Computed values

formula, space group, system, method, remark, smallest-magnitude principal value of the ²⁷Al hyperfine tensor [MHz], intermediate-magnitude principal component of A(²⁷Al) [MHz], largest-magnitude principal component of A(²⁷Al) [MHz]
alpha-aluminium oxide, -, "P-on-Al substitution, charge -1, spin 1/2, about C3 symmetry, nucleus: Al with 6 O at 1.87 to 1.98 Å, 3.18 Å from the atom with the most spin", hybrid DFT (HSE06), the isotropic part lacks core polarization, -3.93, -6.80, -6.80
wurtzite AlN, P63mc, "interstitial Al, charge 0, spin 1/2, about Cs symmetry, nucleus: Al with 4 N at 1.87 to 1.91 Å, 2.83 Å from the atom with the most spin", hybrid DFT (HSE06), the isotropic part lacks core polarization, 16.9, 17.1, 20.2